Computed values

According to r2SCAN, hydrogen–vacancy complex (one H in V_O) in low-density amorphous InGaZnO4 with ρ = 4.75 g/cm³ (q = -1, H–Ga = 1.60 Å, H–In = 2.23 Å, nearest O at 2.79 Å from H) (remark: a learned potential made the glass; this method's wavenumbers just missed their lab check) has a largest harmonic wavenumber of the hydrogen vibrations of 1712 1/cm and a QB(H) of -0.44 e.